{"formula": "HfN₃TiZr", "sg": "P3m1, No. 156", "case": "(0001) biaxial strain, ε_∥ = +3%", "xc": "LDA", "electronic density of states near the Fermi level (within about 0.4 eV) [states/eV per atom]": 0.361}
{"formula": "Cu₂Pt(100) surface", "sg": "I4/mmm, No. 139", "case": "film thickness 6.9 Å", "xc": "PBEsol", "electronic density of states near the Fermi level (within about 0.2 eV) [states/eV per atom]": 0.486}
{"formula": "MgO", "sg": "Fm-3m", "case": "neutral Mg vacancy, 32-atom cell", "xc": "PBE0", "theoretical energy gap between occupied and unoccupied states [eV]": 0.000, "net spin magnetisation per cell [Bohr magnetons]": 1.997, "maximum local spin moment [Bohr magnetons]": 0.202}
{"formula": "Al₃B₅N₈", "sg": "Cm, No. 8", "case": "substitutional Ge impurity at the Al site (site 1 of 3), on 1 of 6 sublattice sites", "xc": "HSE06", "theoretical maximum bandgap in the neighbourhood of the Fermi energy [eV]": 2.122, "theoretical energy gap between occupied and unoccupied states [eV]": 1.040, "net spin magnetisation per cell [Bohr magnetons]": 1, "maximum local spin moment [Bohr magnetons]": 0.192}